Crystal, Symmetry, measured, Functional, Heat of formation [eV per atom]
VFeZnO₄, Imma, -, r²SCAN+U, -2.03
Al2SiO5, Cmc21, "Al2SiO5 (sillimanite, Pnma): formation enthalpy = -2587.8 kJ/mol (298 K, adjusted within uncertainties for consistency among polymorphs, calorimetry and phase equilibria)", r²SCAN, -3.14
Al₃VZr₂, R3̄m, -, r²SCAN, -0.53
BiAgFr₂Br₆, Fm3̄m, -, HSEsol, -1.22